When Ca2RhO4 in I4/mmm is calculated with DFT-r2SCAN, the ρ is 4.669 g/cm^3, the average nearest-neighbour interatomic distance is 2.033 Å and the c-axis lattice parameter is 12.03 Å.
When Zn6MgS6Se in No. 160 is calculated with DFT-r2SCAN, the a-axis lattice constant is 3.862 Å, the c-axis lattice parameter is 66.33 Å, the ρ is 4.000 g/cm^3, the average nearest-neighbour interatomic distance is 2.346 Å, the shortest bond length from S to its first coordination sphere is 2.326 Å and the maximum distance from S to its first-shell neighbors is 2.451 Å.
We ran PET-OMAD-S (machine-learned potential) on Hf3ScP4 in P3m1 and found that its elastic stiffness coefficient c44 is 121.3 GPa, its νH is 0.272, its polycrystalline longitudinal sound velocity is 5.260 km/s, its shear sound speed (polycrystalline) is 2.942 km/s and its ΘD (elastic) is 374.1 K.
We ran DFT-HSE06 on Cu3V in No. 221 (remark: doubtful) and found that its lowest optical-branch frequency at the BZ center (negative for an imaginary mode) is 150.5 cm-1.